Formula	Symmetry	Case	Functional	Remark	Result	measured
θ-Al2O3	-	hydrogen at the oxygen position (H_O) (site 1 of 3), with 8.33% hydrogen	HSE06 hybrid DFT	-	computed largest eigenvalue gap in the neighborhood of the Fermi level 4.596 eV; computed electronic gap between occupied and empty levels 1.621 eV; M_tot per cell 1 Bohr magnetons; maximum spin magnetic moment on a single atom 0.090 Bohr magnetons	undoped Al2O3 (θ, C2/m): band gap = 7.4 eV
Pd8MgCa3	Cm, monoclinic	neutral palladium vacancy defect (Vac_Pd) (site 4 of 4), supercell of 36 atoms	r2SCAN+D3(BJ)-ATM	-	N(E) within ~0.4 eV of E_F 0.482 states/eV per atom	-
PtTi2Ge2	P4/mbm, tetragonal	-	r2SCAN meta-GGA	-	density 9.217 g/cm^3; nearest-neighbor distance averaged over all atoms 2.519 Å; a-axis lattice constant 6.409 Å; unit cell dimension c 3.825 Å; mean separation ⟨d⟩ between germanium and its 9 closest neighbors 2.623 Å	-
InPd2Y2	P4/mbm, tetragonal	cadmium at the palladium position (Cd_Pd), 1 out of 12	PET-OMat-S (machine-learned potential)	-	substitutional energy 1.33 eV	-
TaCo2Al5	I4/mmm	(100) surface, 9.7 Å film	r2SCAN+rVV10	-	E_vac − E_F 4.73 eV	-
Zn2Pd9Ta	P4/mmm, tetragonal	neutral antisite palladium on the tantalum sublattice (Pd_Ta), supercell of 48 atoms	r2SCAN meta-GGA	-	mean outward NN displacement Δr around the defect 0.033 Å; max. displacement of host atoms 0.041 Å	-
Hg2MgTe3(010) surface	Imm2, orthorhombic	slab thickness = 20.6 Å	PET-MAD-S 1.6+D3(BJ) (machine-learned potential)	-	surface energy σ 0.29 J m-2	-
IrSi(100) surface	P2_1/c, monoclinic	slab thickness = 8.4 Å	HSE06 hybrid DFT	-	N(E) within ~0.2 eV of E_F 0.291 states/eV per atom	-
ScSbTe	Pnma, orthorhombic	-	DFT (PBEsol)	-	N(E) within ~0.4 eV of E_F 0.125 states/eV per atom	-
Au2SrBa3O	Immm, orthorhombic	-	MACE-MPA-0 (machine-learned potential)	-	formation energy per atom -1.17 eV per atom	-
Cr2Te2BrI	Pmm2	sheet, 1 layer	rVV10	-	cleavage energy 0.36 J m-2	-
Zn3Se2Te(010) surface	Cc, monoclinic	slab thickness = 6.1 Å	r2SCAN+D4	-	ionization potential (IP) 5.81 eV	-
CoMn3	P6_3/mmc, hexagonal	iron at the manganese position (Fe_Mn), 1 out of 18	DFT (PBEsol)	-	N(E) within ~0.4 eV of E_F 1.079 states/eV per atom	-
La4CaTe5	I4/mmm, tetragonal	neutral antisite lanthanum on the calcium sublattice (La_Ca), 50-site supercell, all Δμ = 0 relative to the elemental phases	r2SCAN meta-GGA	-	defect formation energy 0.12 eV	-
Mo2Ta2Se7Te	Pm, monoclinic	neutral tantalum vacancy defect (Vac_Ta) (next to 4 Se and 2 Te), 24-site supercell, all Δμ = 0 relative to the elemental phases	SevenNet-l3i5 (machine-learned potential)	doubtful: it includes the strain energy of another functional's geometry	defect formation energy 3.01 eV	-
MnAsSe(001) surface	P2_1/c, monoclinic	slab thickness = 5.3 Å	DFT (PBEsol)	-	nearest-neighbor distance averaged over all atoms 2.384 Å; film thickness t from the outermost nuclear positions 3.679 Å; minimum distance between any two atoms 2.353 Å	-
Si4C3Sn(11-20) surface	R3m, rhombohedral	slab thickness = 5.0 Å	r2SCAN meta-GGA	-	computed band-gap energy 0.00 eV	-
MnI4	P-1, triclinic	neutral iodine vacancy defect (Vac_I) (1-fold site), supercell of 30 atoms	HISS	doubtful: the k-mesh, or the interpolation on it, may be too coarse	computed largest eigenvalue gap in the neighborhood of the Fermi level 0.259 eV; computed electronic gap between occupied and empty levels 0.259 eV	-
Ni2CoMgN	P4/mmm, tetragonal	-	r2SCAN meta-GGA	-	N(E) within ~0.4 eV of E_F 0.437 states/eV per atom; near-E_F spin polarization -33.25 %; maximum spin magnetic moment on a single atom 1.502 Bohr magnetons	-
AgCsCl3	I4/mmm, tetragonal	neutral carbon in an interstitial position (C_i), supercell of 40 atoms	v2-sregTM	-	N(E) within ~0.4 eV of E_F 0.253 states/eV per atom	-
Al3InP4(010) surface	Cm, monoclinic	slab thickness = 9.8 Å	r2SCAN+D4	-	surface energy σ 0.95 J m-2	-
YbCoIn5	P4/mmm	neutral In-on-Yb antisite, 28-atom cell, from the pure elements	DFT (PBEsol)	-	defect formation energy 2.88 eV	-
half-Heusler PdZrGe(110) surface	-	slab thickness = 4.3 Å	r2SCAN meta-GGA	-	ionization potential (IP) 4.04 eV	-
r-BN	-	neutral hydrogen in an interstitial position (H_i), supercell of 64 atoms	r2SCAN+rVV10	-	max. displacement of host atoms 0.437 Å	-
Pt2CoRh(11-20) surface	R-3m, rhombohedral	slab thickness = 9.4 Å	DFT-LDA	-	magnetic moment per atom 0.58 μB/atom	-
In3AlPAsSb2	Amm2, orthorhombic	-	DFT (PBEsol)	-	formation energy per atom -0.12 eV per atom	-
ferroelectric orthorhombic ZrO2	-	calcium at the zirconium position (Ca_Zr), 1 out of 8	r2SCAN meta-GGA	-	M_tot per cell 2 Bohr magnetons; maximum spin magnetic moment on a single atom 0.488 Bohr magnetons	-
Al3PtIrW3	P3, trigonal	-	HSE06 hybrid DFT	-	cell volume per atom 15.2 A^3/atom	-
PtZrGe(11-20) surface	P6_3mc, hexagonal	slab thickness = 4.3 Å	HSE06 hybrid DFT	-	computed band-gap energy 0.00 eV	-
Ge2C	I-4m2	(100) surface, 7.0 Å film	DFT (PBEsol)	doubtful	E_vac − E_F 4.61 eV	-
zircon-type CrPrO4(100) surface	-	slab thickness = 3.6 Å	DFT (PBEsol)	-	nearest-neighbor distance averaged over all atoms 1.794 Å; film thickness t from the outermost nuclear positions 2.499 Å; minimum distance between any two atoms 1.682 Å	-
AlGa5As2Sb4	Pmm2, orthorhombic	bismuth at the antimony position (Bi_Sb) (site 4 of 4), 1 out of 8	HSE06 hybrid DFT	-	computed largest eigenvalue gap in the neighborhood of the Fermi level 0.752 eV; computed electronic gap between occupied and empty levels 0.752 eV	-